According to HSE06, the point defect Os(Ga) in wurtzite GaN (lowest-energy configuration for each charge state) (remark: not checked against measurements) has a lowest eigenvalue of the elastic dipole tensor in charge state +1, with the Fermi level at the VBM (positive for lattice expansion) of 1.5 eV, a middle eigenvalue of the elastic dipole tensor, charge state +1, EF at the valence band maximum (positive for lattice expansion) of 6.2 eV and a largest eigenvalue of the defect force-dipole tensor at charge +1, with the Fermi level at the valence band edge (positive when the defect expands the lattice) of 6.2 eV. According to DD-r²SCAN, N(O)-V(La) in rhombohedral AlLaO3 (lowest-energy configuration for each charge state) (remark: rough, as the host's stress is far from linear; not checked against measurements) has a lowest eigenvalue of the elastic dipole tensor in charge state +2, with the Fermi level at the VBM (positive for lattice expansion) of 3.5 eV, a middle eigenvalue of the elastic dipole tensor, charge state +2, EF at the valence band maximum (positive for lattice expansion) of 6.7 eV and a largest eigenvalue of the defect force-dipole tensor at charge +2, with the Fermi level at the valence band edge (positive when the defect expands the lattice) of 15.6 eV. At the r²SCAN level, Ca(Al)-Cu(i) in α-Al2O3 (lowest-energy configuration for each charge state) (remark: the supercell may bias an open shell's anisotropy; not checked against measurements) shows a lowest eigenvalue of the elastic dipole tensor in charge state +1, with the Fermi level at the VBM (positive for lattice expansion) of 31.1 eV, a middle eigenvalue of the elastic dipole tensor, charge state +1, EF at the valence band maximum (positive for lattice expansion) of 33.4 eV and a largest eigenvalue of the defect force-dipole tensor at charge +1, with the Fermi level at the valence band edge (positive when the defect expands the lattice) of 47.5 eV. According to HSEsol, Mg(Ga)-Si(Ga) in monoclinic Ga2O3 (lowest-energy configuration for each charge state) (remark: not checked against measurements) has a P_min (q = 0), lowest principal value of the elastic dipole tensor Pij (P > 0 for expansion) of -4.1 eV, a second-largest principal component of the elastic dipole tensor for charge state 0 (positive if the defect expands the lattice) of -2.1 eV and a maximum eigenvalue of the elastic dipole tensor Pij for q = 0 (positive = expansive) of -0.5 eV. According to r²SCAN, La(B)-V(B) in c-BN (ground-state configuration along the migration path) (remark: not checked against measurements) has a lowest eigenvalue of the elastic dipole tensor in charge state -3, with the Fermi level at the VBM (positive for lattice expansion) of 32.0 eV, a middle eigenvalue of the elastic dipole tensor, charge state -3, EF at the valence band maximum (positive for lattice expansion) of 71.6 eV and a largest eigenvalue of the defect force-dipole tensor at charge -3, with the Fermi level at the valence band edge (positive when the defect expands the lattice) of 84.9 eV. According to HSE06, the point defect He(i) in cubic O3Y2 (ground-state configuration along the migration path) (remark: not checked against measurements) has a P_min (q = 0), lowest principal value of the elastic dipole tensor Pij (P > 0 for expansion) of 1.7 eV, a second-largest principal component of the elastic dipole tensor for charge state 0 (positive if the defect expands the lattice) of 2.0 eV and a maximum eigenvalue of the elastic dipole tensor Pij for q = 0 (positive = expansive) of 2.0 eV. At the DD-r²SCAN level, Cl(O)-Mg(Zr) in m-O2Zr (lowest-energy configuration for each charge state) (remark: not checked against measurements) shows a lowest eigenvalue of the elastic dipole tensor in charge state -1, with the Fermi level at the VBM (positive for lattice expansion) of -0.1 eV, a middle eigenvalue of the elastic dipole tensor, charge state -1, EF at the valence band maximum (positive for lattice expansion) of 12.7 eV and a largest eigenvalue of the defect force-dipole tensor at charge -1, with the Fermi level at the valence band edge (positive when the defect expands the lattice) of 16.4 eV. At the HSE06 level, Si(C)-O(i) in 4H-CSi (lowest-energy configuration for each charge state) (remark: not checked against measurements) shows a P_min (q = 0), lowest principal value of the elastic dipole tensor Pij (P > 0 for expansion) of 26.3 eV, a second-largest principal component of the elastic dipole tensor for charge state 0 (positive if the defect expands the lattice) of 28.0 eV and a maximum eigenvalue of the elastic dipole tensor Pij for q = 0 (positive = expansive) of 43.5 eV. At the DD-r²SCAN level, Al(Si)-V(N) in sinoite (N2OSi2) (lowest-energy configuration for each charge state) (remark: not checked against measurements) shows a P_min (q = 0), lowest principal value of the elastic dipole tensor Pij (P > 0 for expansion) of -7.0 eV, a second-largest principal component of the elastic dipole tensor for charge state 0 (positive if the defect expands the lattice) of 0.5 eV and a maximum eigenvalue of the elastic dipole tensor Pij for q = 0 (positive = expansive) of 5.9 eV. At the PBEsol level, the point defect Be(i) in rutile O2Sn (ground-state configuration along the migration path) (remark: not checked against measurements) shows a lowest eigenvalue of the elastic dipole tensor in charge state +2, with the Fermi level at the VBM (positive for lattice expansion) of 3.9 eV, a middle eigenvalue of the elastic dipole tensor, charge state +2, EF at the valence band maximum (positive for lattice expansion) of 3.9 eV and a largest eigenvalue of the defect force-dipole tensor at charge +2, with the Fermi level at the valence band edge (positive when the defect expands the lattice) of 4.1 eV. At the DD-r²SCAN level, substitutional vanadium on the Zn site in wurtzite OZn (lowest-energy configuration for each charge state) (remark: not checked against measurements) shows a lowest eigenvalue of the elastic dipole tensor in charge state +1, with the Fermi level at the VBM (positive for lattice expansion) of 1.5 eV, a middle eigenvalue of the elastic dipole tensor, charge state +1, EF at the valence band maximum (positive for lattice expansion) of 3.5 eV and a largest eigenvalue of the defect force-dipole tensor at charge +1, with the Fermi level at the valence band edge (positive when the defect expands the lattice) of 3.5 eV. At the HSE06 level, Al(Ge)-N(Ge) in diamond-cubic Ge (Fd-3m, No. 227) (lowest-energy configuration for each charge state) shows a P_min (q = 0), lowest principal value of the elastic dipole tensor Pij (P > 0 for expansion) of -12.8 eV, a second-largest principal component of the elastic dipole tensor for charge state 0 (positive if the defect expands the lattice) of -11.9 eV and a maximum eigenvalue of the elastic dipole tensor Pij for q = 0 (positive = expansive) of -11.9 eV. According to DD-r²SCAN, Ta on Hf's site next to interstitial H in HfO2 (Pca21) (in its lowest form at each charge) (remark: not checked against measurements) has a P_min (q = 0), lowest principal value of the elastic dipole tensor Pij (P > 0 for expansion) of -4.4 eV, a second-largest principal component of the elastic dipole tensor for charge state 0 (positive if the defect expands the lattice) of -1.2 eV and a maximum eigenvalue of the elastic dipole tensor Pij for q = 0 (positive = expansive) of 1.1 eV. At the DD-r²SCAN level, Be on Ga's site next to a vacancy of As in zinc-blende GaAs (F-43m) (in its lowest form at each charge) shows a lowest eigenvalue of the elastic dipole tensor in charge state +2, with the Fermi level at the VBM (positive for lattice expansion) of 4.5 eV, a middle eigenvalue of the elastic dipole tensor, charge state +2, EF at the valence band maximum (positive for lattice expansion) of 4.5 eV and a largest eigenvalue of the defect force-dipole tensor at charge +2, with the Fermi level at the valence band edge (positive when the defect expands the lattice) of 5.7 eV. According to r²SCAN, N(Si)-Se(Si) in Si-I (lowest-energy configuration for each charge state) has a lowest eigenvalue of the elastic dipole tensor in charge state +1, with the Fermi level at the VBM (positive for lattice expansion) of -17.7 eV, a middle eigenvalue of the elastic dipole tensor, charge state +1, EF at the valence band maximum (positive for lattice expansion) of -17.7 eV and a largest eigenvalue of the defect force-dipole tensor at charge +1, with the Fermi level at the valence band edge (positive when the defect expands the lattice) of 6.0 eV. According to r²SCAN, C on Si's site next to interstitial K in α-quartz SiO2 (P3221) (in its lowest form at each charge) (remark: the supercell may bias an open shell's anisotropy; not checked against measurements) has a P_min (q = 0), lowest principal value of the elastic dipole tensor Pij (P > 0 for expansion) of -3.4 eV, a second-largest principal component of the elastic dipole tensor for charge state 0 (positive if the defect expands the lattice) of 8.4 eV and a maximum eigenvalue of the elastic dipole tensor Pij for q = 0 (positive = expansive) of 16.6 eV.